Compound & Space group & Theory & Result \\
\hline
Ca2[B3O3(OH)6](OH)·3H2O & P-1 & r2SCAN + SOC & spin-splitting energy ΔE (VB) 0.00 meV; spin-splitting coefficient αVB 0.00 eV Å; SOC-induced conduction-band spin splitting 0.00 meV; spin-splitting parameter α of the conduction band 0.00 eV Å \\
VMnCo2 & P4/mmm & DFT (r2SCAN) & average Bader volume per V atom 10.1 Å3; average Bader volume per Mn atom 11.7 Å3; average Bader volume per Co atom 12.9 Å3 \\
lanthanum oxysulphide & P63/mmc & DFT (r2SCAN) & effective mass of electrons 1.00 m0 \\
Rh3Ga & Pmmn & DFT (r2SCAN) & Rh 4d partial density of states at the Fermi level per eV per Rh atom 0.97; Ga 4s partial density of states at the Fermi level per eV per Ga atom 0.032; Ga 4p partial density of states at the Fermi level per eV per Ga atom 0.14 \\
MgNi4O5(O2)2 & P2/c & r2SCAN+U shifted to the HSE06 gap & refractive index at 589 nm nearly normal to the bc plane 2.54; nb(589 nm) 1.94; RI at 589 nm (6° from the c axis) 2.56 \\
Cs2Au2TiTe4 & C222 & r2SCAN + SOC & spin-splitting energy ΔE (VB) 21 meV; spin-splitting coefficient αVB 0.12 eV Å; SOC-induced conduction-band spin splitting 13 meV; spin-splitting parameter α of the conduction band 0.32 eV Å \\
Mg3AuAl3Si2 & P-62m & DFT (r2SCAN) & maximum ρλ over the transport axes 26.6 ×10⁻¹⁶ Ω m² \\
Mg2Ni6B & Fm-3m & DFT (r2SCAN) & interband imaginary permittivity ε″ at 3 eV 8.4; interband imaginary permittivity ε″ at 5 eV 7.7 \\
In4SnTe3 & I4/mcm & r2SCAN+rVV10 & maximum ρλ over the transport axes 177 ×10⁻¹⁶ Ω m² \\
La2Ni3Ga4Al & P-4m2 & DFT (r2SCAN) & CIE L* 76; a* coordinate in CIELAB color space 5; b* 2; C*ab 5 \\
aluminium orthophosphate tridymite & P63mc & DFT (r2SCAN) & average Bader volume per Al atom 3.5 Å3; average Bader volume per P atom 2.6 Å3; average Bader volume per O atom 18.8 Å3 \\
Mg3Pt4In & I4/mmm & DFT (r2SCAN) & mean net atomic charge of Mg from Bader analysis 1.63 e; mean net atomic charge of Pt from Bader analysis -1.40 e; mean net atomic charge of In from Bader analysis 0.72 e \\